Simulation summary

crystal, symmetry, functional, result
Rb2PaUS6, Fm-3m, r2SCAN+rVV10, nearest-neighbour U–S distance 2.60 Å; nearest-neighbour Pa–S distance 2.62 Å; nearest-neighbour Rb–S distance 3.69 Å
Mg2Sr11Si10, C2/m, r2SCAN, "plasma energy 1.32 eV; Fermi velocity v_F (rms) 3.64 ×10⁵ m/s; figure of merit ρ_0λ 110 ×10⁻¹⁶ Ω m²; ω_p,min 0.30 eV; ħω_p (max) 2.14 eV; ρ_0λ along the best axis 44.3 ×10⁻¹⁶ Ω m²"
LaAuPb, P63/mmc, r2SCAN, 5d-projected electron count per La site in the occupied bands 1.9; occupied La 5d band centre relative to E_F -2.46 eV; 4f-projected electron count per La site in the occupied bands 0.2; occupied La 4f band centre relative to E_F -1.65 eV; 5d-projected electron count per Au site in the occupied bands 9.6; occupied Au 5d band centre relative to E_F -4.89 eV
WNb3S8, R3m, r2SCAN+rVV10, Nb 4d PDOS at E_F (states/eV/Nb atom) 1.21; W 5d PDOS at E_F (states/eV/W atom) 0.12; S 3p PDOS at E_F (states/eV/S atom) 0.13